With r²SCAN on r²SCAN+rVV10 geometries, we obtain for a surface Al atom (bonded to 3 O, and to C of the adsorbate; 0.4 Å above the adsorbate-free surface's top heavy atom) beside intact adsorbed AlMeCl2 on bare α-Al2O3(0001) (coverage 0.73 per nm²) a Bader charge of Al (ground state) of 2.46 e and a Bader charge of Al (with the core hole, counting its charge) of 2.86 e. Calculations on a surface Al atom (bonded to 3 N; 2.1 Å below the adsorbate-free surface's top heavy atom) beside intact adsorbed AlMe3 on AlN(0001) with 3/4 ML of F (1 ML = one per top-layer Al atom) (coverage = 1.00/nm2) with r²SCAN on r²SCAN+rVV10 geometries (remark: the slab has an unscreened polarization field; a bond of the surface opens) yield a Bader charge of Al (ground state) of 2.38 e and a Bader charge of Al (with the core hole, counting its charge) of 2.59 e.